Computed values

Calculations on Pb2 Rb2 S1 Se2 (C2/m) with r²SCAN+rVV10 yield an electron effective mass m* of 0.51 mₑ. With r²SCAN+U, we obtain for Fe1 Ir1 K2 O6 (Fm-3m) a reflectivity (450 nm) of 29 %, a reflectivity (550 nm) of 36 %, a reflectivity (633 nm) of 29 % and a reflectivity (650 nm) of 31 %. With r²SCAN+U, we obtain for F6 Mg1 W1 (R-3) a volume magnetization μ0M of 0.22 T. With r2SCAN, we obtain for Ag1 Bi1 O6 Sr3 (R-3c) a Vzz at the Ag nucleus of -6.31 ×10²¹ V/m², a silver electric field gradient (EFG) asymmetry parameter of 0.00, a Vzz at the Sr nucleus of -4.80 ×10²¹ V/m², a strontium electric field gradient (EFG) asymmetry parameter of 0.67, a magnitude of e²qQ/h at the Sr site of 35.4 MHz and a Sr NQR frequency ν_NQR (highest line) of 5.68 MHz. Calculations on Cs3 F9 Pu1 Rb2 (P-3m1) with r2SCAN yield a computed energy gap of 1.46 eV. Calculations on Al1 Ga1 Ti6 (P-6m2) with r2SCAN yield a σ_abs/V for a small spherical nanoparticle in water at λ = 400–700 nm of 13 μm²/μm³ and a σ_abs/V for a small spherical nanoparticle in water at λ = 700–1350 nm of 5.0 μm²/μm³. Calculations on Fe2 Ga3 Ti3 (P-62m) with r2SCAN yield an imaginary part of the interband dielectric function at 0.5 eV of 60, an imaginary part of the interband dielectric function at 0.75 eV of 44, an imaginary part of the interband dielectric function at 1 eV of 35, an imaginary part of the interband dielectric function at 1.25 eV of 37, an imaginary part of the interband dielectric function at 1.5 eV of 38 and an imaginary part of the interband dielectric function at 2 eV of 22. Calculations on Co10SnB3 (Fm-3m) with r2SCAN yield a total spin moment (SOC included) of 11.37 μB per formula unit. With r²SCAN+rVV10 shifted to the HSE06 gap, we obtain for Br2 I4 Th1 Tl2 (C2/m) a zero-frequency electronic refractive index of 2.15, an ε_inf of 4.63, an index of refraction at 589 nm of 2.25, an optical anisotropy Δn in the long-wavelength limit of 0.068, a birefringence Δn at 589 nm of 0.084 and a V-number of 15. With r2SCAN, we obtain for Pd1 Pt3 Sc4 (P4/mmm) an average Bader charge of Sc of 1.66 e, an average Bader charge of Pd of -1.31 e and an average Bader charge of Pt of -1.78 e. With r2SCAN, we obtain for Ag2 In3 Ir1 Mg3 (P-62m) a density of states at the Fermi level with spin-orbit coupling of 0.28 per eV per atom. Calculations on MgGaCrS4 (Imma) with r2SCAN yield a VB1–VB2 splitting in the spin channel of the VBM of 0.00 eV. Calculations on Mo1 O7 P2 (C2/c) with r²SCAN+U yield an effective electron mass at 17° to the [10−1] direction of 8.0 mₑ, an effective mass of electrons along the crystallographic b axis of 12 mₑ and a [101]-direction electron mass of 20 mₑ. With HSE06, we obtain for C18H14N8 (P-1) a computed min. direct gap of 4.11 eV and a computed band gap in the presence of spin-orbit coupling of 4.11 eV. With r2SCAN, we obtain for Fe2 Zn1 (P-3m1) a σ_abs/V for a small spherical nanoparticle in water at λ = 400–700 nm of 16 μm²/μm³ and a σ_abs/V for a small spherical nanoparticle in water at λ = 700–1350 nm of 6.8 μm²/μm³. Calculations on Hf1 In2 Zr5 (Pbam) with r2SCAN yield a plasma frequency ωp of 3.40 eV, a square root of the mean-square Fermi velocity of 3.78 ×10⁵ m/s, a ρ0λ product of 16.5 ×10⁻¹⁶ Ω m², a ħω_p,min of 3.36 eV, an ωp,max of 3.43 eV and a ρλ product along the best axis of 16.2 ×10⁻¹⁶ Ω m². Measurements on Sn (gray, Fd-3m) find a formation enthalpy of -2.1 kJ/mol (298 K, relative to white Sn). Calculations on hexagonal close-packed Sn with r2SCAN yield a formation energy per atom of 0.24 eV atom⁻¹. With r2SCAN, we obtain for Pd1 Rh3 Zn4 (I4/mmm) a D(EF) of 0.36 per eV per atom. With r²SCAN shifted to the HSE06 gap, we obtain for F6 Pd1 Ra1 Sr1 (Aea2) a zero-frequency electronic refractive index of 1.56, an ε_inf of 2.43, an index of refraction at 589 nm of 1.57, an optical anisotropy Δn in the long-wavelength limit of 0.031, a birefringence Δn at 589 nm of 0.034 and a V-number of 63. With r2SCAN, we obtain for La2Rh3PtSn4 (P-4m2) a minimum rhodium–tin bond distance d_min of 2.57 angstrom, a minimum platinum–tin bond distance d_min of 2.66 angstrom and a minimum lanthanum–tin bond distance d_min of 3.47 angstrom. With r2SCAN, we obtain for In2 La1 Ni4 Y2 (C2/m) a volume of 20.1 Å³ per atom. With r²SCAN+U, we obtain for YFeSbO6 (P312) a minimum iron–oxygen bond distance d_min of 1.95 angstrom, a minimum antimony–oxygen bond distance d_min of 1.98 angstrom and a minimum yttrium–oxygen bond distance d_min of 2.30 angstrom. Calculations on F5 Ga1 In2 (P4/mmm) with r2SCAN yield an electron DOS effective mass of 0.75 mₑ, an effective DOS Nc (T = 300 K) of 1.6e+19 cm⁻³, a splitting between the lowest and second-lowest conduction bands of 0.43 eV, a valence-band hole effective mass of 1.2 mₑ, a valence band DOS mass of 1.4 mₑ and a VB effective density of states at 300 K of 4.1e+19 cm⁻³. With r2SCAN, we obtain for Ce(IO3)2F2 (Pna21) an elastic constant C11 of 82.0 GPa, an elastic constant C12 of 45.0 GPa, an elastic constant C13 of 11.7 GPa, an elastic constant C22 of 83.6 GPa, an elastic constant C23 of 37.3 GPa and an elastic constant C33 of 81.1 GPa.